hydrogen-terminated silicon (111) with one Si-H bond per top-layer atom, etch step (*Si)SiH2(OH) + H(g) → *Si• + SiH3(OH)(g) (H• breaking the last Si-Si back bond), 1.15 nm² surface cell | rev-vdW-DF2//r2SCAN+rVV10 (remark: not checked against measurements) | reaction energy from separated reactants to separated products -0.99 eV
the reaction CH3N* → CH2N* + H* on Si-terminated ZrSi2(021) (axes c < a < b) | optB88-vdW//rev-vdW-DF2 (remark: not checked against measurements) | reaction energy E_rxn, non-interacting separate adsorbates 0.27 eV
clean (0001) surface of ruthenium, reaction Hf(NO3)4 → HfN4O12* (with its ring open) at a full inhibitor layer of acetic acid (bound by AcOH → C2H3O2* + ½ H2; 7.6 per nm²), 1.57 nm² supercell | optB88-vdW//r2SCAN+rVV10 (remark: not checked against measurements; a product has no bond to the surface, and might desorb; includes a rearrangement of the surface; the inhibitors move aside, over an unknown barrier) | reaction energy from the separated reactants to the adsorbed products -2.48 eV
the reaction CH3CH* + O* → CH2CH* + OH* on Co(0001) | r2SCAN+rVV10//rev-vdW-DF2 (remark: not checked against measurements) | reaction energy E_rxn, non-interacting separate adsorbates -0.12 eV
amorphous carbon-doped silicon oxide (SiCOH) with a methyl/Si molar ratio of two thirds (represented by Si27C18O45H54), reaction Si-CH3 + HCl → Si-Cl + CH4 of one molecule with one Si-CH3 bond, minimum from a search over such bonds | PBE0-D3(BJ) on r2SCAN+rVV10 geometries (remark: the same calculation in r2SCAN+rVV10 missed its lab check on reaction energies; the glass is a bond-switching model) | reaction energy (relative to the gas-phase molecule and pristine glass, by-product in the gas phase, negative if exothermic) -1.09 eV
the reaction B2* → 2 B* on Si-terminated IrSi(011) (axes b < a < c) | r2SCAN+rVV10//rev-vdW-DF2 (remark: not checked against measurements) | reaction energy E_rxn, non-interacting separate adsorbates 1.21 eV
the reaction MoO(OH)* + H* → MoO* + H2O* on Mo(321) | RPBE//rev-vdW-DF2 (remark: this method puts whole depositions too far uphill) | reaction energy E_rxn, non-interacting separate adsorbates 1.10 eV
clean (111) surface of copper, reaction benzaldehyde → C7H5O* + H* (by C-H scission), 0.88 nm² supercell | r2SCAN+rVV10 (remark: not checked against measurements) | reaction energy from the separated reactants to the adsorbed products -0.54 eV
the reaction Al(N(CH3)2)3* + RhCl(CO)2* → Al(N(CH3)2)3Cl* + Rh(CO)2* on Al/Rh-terminated RhAl(110) | rev-vdW-DF2 (remark: this method puts whole depositions too far uphill) | reaction energy E_rxn, non-interacting separate adsorbates -0.52 eV
amorphous SiO2 with 4.1 OH per 100 Å² of surface, reaction BuCCH → C6H10(HO)* (in which the surface's Si-O bond parts, with what it took from the surface in brackets; BuCCH = 1-hexyne), 1.45 nm² supercell | rev-vdW-DF2//r2SCAN+rVV10 (remark: not checked against measurements; one patch of a glass that a learned potential made; the slab has a lower form) | reaction energy from the separated reactants to the adsorbed products -0.70 eV
hydrogenated amorphous Si network (H12Si108) in which 10% of the atoms are H, reaction Si-H + HF → Si-F + H2 of one molecule with one Si-H bond, mean value for 3 representative bonds | r2SCAN+rVV10 (remark: this method missed its lab check on reaction energies; a learned potential made the glass; some cells of the glass have a lower form) | reaction energy (relative to the gas-phase molecule and pristine glass, by-product in the gas phase, negative if exothermic) -1.00 eV
amorphous Si3N4 with 4.3 NH2 and 4.3 NH per nm², reaction N-H* + HfCl4 → N-HfCl3* + HCl at a full inhibitor layer of benzotriazole (bound by benzotriazole + NH2* → C6H4N3* + NH3; 3.4 per nm²), less one molecule per cell,, 1.16 nm² cell | ωB97M-V//r2SCAN+rVV10 (remark: not checked against measurements; its edge-sharing tetrahedra may be unusually reactive; one patch of a glass that a learned potential made; the slab has a lower form) | reaction energy from the separated reactants to the separated products 0.08 eV
dissociation of adsorbed CH3NHCH2CH2 into adsorbed CH3NHCH2CH and H on the Ni/Si-terminated NiSi(111) surface | rev-vdW-DF2 (remark: not checked against measurements) | reaction energy E_rxn, non-interacting separate adsorbates -0.22 eV
transfer of the cyclic CCHCHCHCH ligand from adsorbed Ir(cyclo[CCHCHCHCH])(C2H4)2 to the Ir(111) surface, giving Ir(C2H4)2* and cyclo[CCHCHCHCH]* | optB88-vdW//rev-vdW-DF2 (remark: this method puts whole depositions too far uphill) | reaction energy E_rxn, non-interacting separate adsorbates 0.60 eV
amorphous TiO2 with 4.1 OH per nm², reaction O-H* + Ru(PhEt)(Et-chd) → O-Ru(PhEt)(Et-chd·H)* (Ru(PhEt)(Et-chd) = (1-ethyl-1,4-cyclohexadiene)(ethylbenzene)ruthenium), 1.46 nm² cell | HSE06-D3(BJ)//r2SCAN+rVV10 (remark: not checked against measurements; one patch of a glass that a learned potential made) | annealed-surface reaction energy, separated reactants to adsorbed products -1.62 eV
dissociation of adsorbed SiClI2 into adsorbed SiClI and I on Mo/Si-terminated tetragonal MoSi2(110) | RPBE//rev-vdW-DF2 (remark: not checked against measurements) | reaction energy E_rxn, non-interacting separate adsorbates 0.12 eV
fluorinated α-Al2O3(0001) with 15.3 F/nm², ligand transfer F* + BBr3 → Br* + BFBr2, which hands Br to a top Al atom (originally bonded to 3 O and 3 F), 1.37 nm² surface cell | ωB97M-V//r2SCAN+rVV10 (remark: not checked against measurements; a surface atom is also pulled from its site; the product has a lower form) | reaction energy from the separated reactants to the separated products 2.04 eV | desorption energy of the product molecule 0.49 eV
reaction Ru(Me-amd)2(CO)2* → Ru(Me-amd)2(CO)* + CO* on Ru/Si-terminated CsCl-type RuSi(110), Me-amd: N,N'-dimethylacetamidinate | RPBE//rev-vdW-DF2 (remark: this method puts whole depositions too far uphill) | reaction energy E_rxn, non-interacting separate adsorbates -0.98 eV
splitting of surface-bound MoO2Br2 into surface-bound MoO2Br and one bromine adatom on the (001) face of beta-Mo2N terminated by molybdenum and nitrogen | rev-vdW-DF2 (remark: this method puts whole depositions too far uphill) | reaction energy E_rxn, non-interacting separate adsorbates 0.09 eV
hydrogen transfer from adsorbed HN(CH3)2 to the N-terminated ε-TaN(10-11) surface to form adsorbed N(CH3)2 | r2SCAN+rVV10//rev-vdW-DF2 (remark: not checked against measurements) | reaction energy E_rxn, non-interacting separate adsorbates -0.93 eV
clean (110) surface of tungsten, reaction [C3H8N]* + Hf(NMe2)4 → NMe2* + [C3H8N]Hf(NMe2)3* (Hf(NMe2)4 = tetrakis(dimethylamido)hafnium) at a full inhibitor layer of trimethylamine (bound by NMe3 → C3H8N* + ½ H2; 3.4 per nm²), less one molecule per cell,, 1.48 nm² supercell | rev-vdW-DF2//r2SCAN+rVV10 (remark: not checked against measurements) | reaction energy from the separated reactants to the adsorbed products 0.28 eV
dissociation step *CCCCC → *CCC + *C2 on the (100) facet of CoSi terminated by both Co and Si | optB88-vdW//rev-vdW-DF2 (remark: not checked against measurements) | reaction energy E_rxn, non-interacting separate adsorbates -0.02 eV
Nb(110) with 0.8 F per nm² on its terrace, etch step *NbO + *F → NbOF(g) (the Nb is an adatom, and takes F from the terrace), 1.23 nm² cell | r2SCAN+rVV10 (remark: not checked against measurements; the open-shell product is less sure) | energy of reaction with the products at infinite separation 5.44 eV | desorption energy of the product molecule 5.17 eV | energy to desorb the gaseous product from its lowest-energy adsorbed form found 5.59 eV
dissociation step *Ti(CH2)(CH3) → *Ti(CH3) + *CH2 on the (100) facet of TiN terminated by both N and Ti | r2SCAN+rVV10//rev-vdW-DF2 (remark: this method puts whole depositions too far uphill) | reaction energy E_rxn, non-interacting separate adsorbates 2.05 eV